Computed values

gas-phase reaction SiH2Cl2 + CH3C(O)OH → SiHCl2OC(CH3)(O) + H2 by r²SCAN-D4//ωB97X-D3(BJ) → ΔrH(298 K) -87.7 kJ/mol
gas-phase abstraction Ti(CH3)2Cp2 + CH3 → Ti(CH2)(CH3)Cp2 + CH4 by PW6B95-D3(BJ)//ωB97X-D3(BJ) (remark: the same calculation in ωB97M-V missed its lab check on transition metals' reaction enthalpies) → ΔrH(298 K) -39.7 kJ/mol
the gas-phase protolysis WF6 + CH3CH2OH → W(CH3CH2O)F5 + HF by ωB97M-V//ωB97X-D3(BJ) (remark: this method missed its lab check on transition metals' reaction enthalpies) → ΔrH(298 K) -19.1 kJ/mol, Gibbs free energy change for the reaction at 100 °C and 1 bar -19.9 kJ/mol, Gibbs free energy change for the reaction at 200 °C and 1 bar -19.3 kJ/mol, Gibbs free energy change for the reaction at 300 °C and 1 bar -18.7 kJ/mol, Gibbs free energy change for the reaction at 400 °C and 1 bar -18.1 kJ/mol
reaction SiH2I2(g) + SiH2Cl2(g) → SiHCl2SiHI2(g) + H2(g) by r²SCAN-D4//ωB97X-D3(BJ) (remark: not checked against measurements) → ΔrH(298 K) 0.3 kJ/mol
gas-phase reaction Ti(CH3)Cl3 + CH3OH → Ti(CH3O)Cl3 + CH4 by PBE0-D3(BJ)//ωB97X-D3(BJ) (remark: the same calculation in ωB97M-V missed its lab check on transition metals' reaction enthalpies) → ΔrH(298 K) -173.2 kJ/mol
homogeneous gas-phase conversion of HfI4 to Hf(N(CH3)2)I3 by ligand exchange with Al(N(CH3)2)3 releasing Al(N(CH3)2)2I by r²SCAN-D4//ωB97X-D3(BJ) (remark: not checked against measurements) → ΔrH(298 K) -26.4 kJ/mol
abstraction reaction Zn(C2H5)2 + NH2 → Zn(CH3CH)(C2H5) + NH3 in the gas phase by ωB97M-V//ωB97X-D3(BJ) → ΔrH(298 K) -50.9 kJ/mol, Gibbs free energy change for the reaction at 100 °C and 1 bar -56.3 kJ/mol, Gibbs free energy change for the reaction at 200 °C and 1 bar -57.6 kJ/mol, Gibbs free energy change for the reaction at 300 °C and 1 bar -59.0 kJ/mol, Gibbs free energy change for the reaction at 400 °C and 1 bar -60.3 kJ/mol
the gas-phase protolysis Mo(CH2CHCH2)Cp(CO)2 + HBr → MoCpBr(CO)2 + CH3CHCH2 by r²SCAN-D4//ωB97X-D3(BJ) (remark: the same calculation in ωB97M-V missed its lab check on transition metals' reaction enthalpies) → ΔrH(298 K) 6.0 kJ/mol
bimolecular gas-phase exchange SiH(OCH3)3 + SiH4 → SiH2(OCH3)2 + SiH3OCH3 by PW6B95-D3(BJ)//ωB97X-D3(BJ) (remark: not checked against measurements) → ΔrH(298 K) 35.4 kJ/mol
insertion ScCl3(g) + GeH2(g) → Sc(GeH2Cl)Cl2(g) by PW6B95-D3(BJ)//ωB97X-D3(BJ) (remark: the same calculation in ωB97M-V missed its lab check on transition metals' reaction enthalpies; the bond is only partly broken in the product) → ΔrH(298 K) -139.0 kJ/mol
bimolecular gas-phase exchange RuCl4 + AlI3 → RuCl3I + AlClI2 by ωB97M-V//ωB97X-D3(BJ) (remark: not checked against measurements; a ground state's spin is unsure) → ΔrH(298 K) -46.2 kJ/mol, Gibbs free energy change for the reaction at 100 °C and 1 bar -53.4 kJ/mol, Gibbs free energy change for the reaction at 200 °C and 1 bar -55.4 kJ/mol, Gibbs free energy change for the reaction at 300 °C and 1 bar -57.4 kJ/mol, Gibbs free energy change for the reaction at 400 °C and 1 bar -59.4 kJ/mol
the gas-phase protolysis WH2Cp2 + CH3CH2OH → WH2(CH3CH2O)Cp + CpH by ωB97M-V//ωB97X-D3(BJ) (remark: this method missed its lab check on transition metals' reaction enthalpies) → ΔrH(298 K) 122.1 kJ/mol, Gibbs free energy change for the reaction at 100 °C and 1 bar 108.1 kJ/mol, Gibbs free energy change for the reaction at 200 °C and 1 bar 105.1 kJ/mol, Gibbs free energy change for the reaction at 300 °C and 1 bar 102.2 kJ/mol, Gibbs free energy change for the reaction at 400 °C and 1 bar 99.4 kJ/mol
gas-phase protolysis Cu(hfac)(vtms) + N2H4 → Cu(NH2NH)(vtms) + Hhfac, Hhfac: hexafluoroacetylacetone (enol), hfac: hexafluoroacetylacetonate, vtms: vinyltrimethylsilane, SiC5H12 by PBE0-D3(BJ)//ωB97X-D3(BJ) (remark: the same calculation in ωB97M-V missed its lab check on transition metals' reaction enthalpies) → ΔrH(298 K) 154.3 kJ/mol
gas-phase protolysis Pt(CH3)(NH2)(cod) + NH3 → Pt(NH2)2(cod) + CH4, cod: 1,5-cyclooctadiene by ωB97M-V//ωB97X-D3(BJ) (remark: this method missed its lab check on transition metals' reaction enthalpies) → ΔrH(298 K) 1.0 kJ/mol, Gibbs free energy change for the reaction at 100 °C and 1 bar 8.8 kJ/mol, Gibbs free energy change for the reaction at 200 °C and 1 bar 10.8 kJ/mol, Gibbs free energy change for the reaction at 300 °C and 1 bar 12.7 kJ/mol, Gibbs free energy change for the reaction at 400 °C and 1 bar 14.6 kJ/mol
bimolecular gas-phase exchange MoHCl3 + BH3 → MoH2Cl2 + BH2Cl by CCSD(T)//ωB97X-D3(BJ) (remark: not checked against measurements) → ΔrH(298 K) 48.1 kJ/mol
gas-phase reaction AlHCl2 + AlH3 ⟶ 2 AlH2Cl by r²SCAN-D4//ωB97X-D3(BJ) (remark: not checked against measurements) → ΔrH(298 K) -5.9 kJ/mol
bimolecular gas-phase exchange MoHCl3 + SiH4 → MoH2Cl2 + SiH3Cl by PBE0-D3(BJ)//ωB97X-D3(BJ) (remark: not checked against measurements) → ΔrH(298 K) 57.3 kJ/mol
the gas-phase abstraction NbI5 + SiCl3 → NbI4 + SiCl3I by PW6B95-D3(BJ)//ωB97X-D3(BJ) (remark: the same calculation in ωB97M-V missed its lab check on transition metals' reaction enthalpies) → ΔrH(298 K) -163.6 kJ/mol
gas-phase ligand exchange Cu(iPr-amd) + SiCl4 → CuCl + SiCl3N(C(CH3)(NCH(CH3)2))(CH(CH3)2), iPr-amd: N,N'-diisopropylacetamidinate by PBE0-D3(BJ)//ωB97X-D3(BJ) (remark: not checked against measurements) → ΔrH(298 K) -63.7 kJ/mol
oxidative addition CuI(g) + CH3OH(g) → CuH(CH3O)I(g) by PBE0-D3(BJ)//ωB97X-D3(BJ) (remark: the same calculation in ωB97M-V missed its lab check on transition metals' reaction enthalpies; a species has a lower, rearranged form; a species is a high-lying triplet, not what would really form) → ΔrH(298 K) 198.0 kJ/mol
gas-phase reaction RhH(PF3)4 + HCl → RhCl(PF3)4 + H2 by PBE0-D3(BJ)//ωB97X-D3(BJ) (remark: the same calculation in ωB97M-V missed its lab check on transition metals' reaction enthalpies) → ΔrH(298 K) 14.5 kJ/mol
protolytic ligand substitution of AlF3(g) with CH3C(O)OH(g) that produces Al(CH3C(O)O)F2(g) and releases HF(g) by PBE0-D3(BJ)//ωB97X-D3(BJ) → ΔrH(298 K) -52.2 kJ/mol
gas-phase reaction RhCl(CO)2 + CH3SH → Rh(CH3S)(CO)2 + HCl by ωB97M-V//ωB97X-D3(BJ) (remark: this method missed its lab check on transition metals' reaction enthalpies) → ΔrH(298 K) 5.0 kJ/mol, Gibbs free energy change for the reaction at 100 °C and 1 bar 19.0 kJ/mol, Gibbs free energy change for the reaction at 200 °C and 1 bar 22.8 kJ/mol, Gibbs free energy change for the reaction at 300 °C and 1 bar 26.4 kJ/mol, Gibbs free energy change for the reaction at 400 °C and 1 bar 30.0 kJ/mol
gas-phase reaction SiBr2Cl2 + HCl → SiBrCl3 + HBr by PBE0-D3(BJ)//ωB97X-D3(BJ) → ΔrH(298 K) -4.9 kJ/mol
gas-phase reaction SnH2(CH3)2 + H2 → SnH3(CH3) + CH4 by CCSD(T)//ωB97X-D3(BJ) → ΔrH(298 K) -29.2 kJ/mol
gas-phase reaction WCl3I3 + HI → WCl2I4 + HCl by CCSD(T)//ωB97X-D3(BJ) (remark: the same calculation in ωB97M-V missed its lab check on transition metals' reaction enthalpies) → ΔrH(298 K) -5.1 kJ/mol
bimolecular gas-phase exchange HfH3Cl + AlH3 → HfH4 + AlH2Cl by CCSD(T)//ωB97X-D3(BJ) (remark: not checked against measurements) → ΔrH(298 K) 64.4 kJ/mol
gas-phase protolysis Mo((CH3)3CN)2Cl2 + HCOOH → Mo((CH3)3CN)2(HCOO)Cl + HCl by r²SCAN-D4//ωB97X-D3(BJ) (remark: the same calculation in ωB97M-V missed its lab check on transition metals' reaction enthalpies) → ΔrH(298 K) 21.9 kJ/mol
the gas-phase oxidative addition Mo(CH2CHCHCH2)2 + Si2H6 → Mo(CH2CHCHCH2)2(SiH3)2 by r²SCAN-D4//ωB97X-D3(BJ) (remark: the same calculation in ωB97M-V missed its lab check on transition metals' reaction enthalpies; a species has a lower, rearranged form; the bond is only partly broken in the product) → ΔrH(298 K) -134.3 kJ/mol
the gas-phase protolysis AlH(CH3)I + HI → AlHI2 + CH4 by PW6B95-D3(BJ)//ωB97X-D3(BJ) → ΔrH(298 K) -145.3 kJ/mol
reaction Co(CH2CHCH2)(CO)3(g) + Si2Cl6(g) → Co(SiCl3)(CO)3(g) + SiCl3CH2CHCH2(g) by PBE0-D3(BJ)//ωB97X-D3(BJ) (remark: not checked against measurements; an atom bridges the metal and another atom in the product) → ΔrH(298 K) 0.1 kJ/mol
gas-phase reaction Ta(NH2)F4 + NH3 → Ta(NH2)2F3 + HF by PBE0-D3(BJ)//ωB97X-D3(BJ) (remark: the same calculation in ωB97M-V missed its lab check on transition metals' reaction enthalpies) → ΔrH(298 K) 72.3 kJ/mol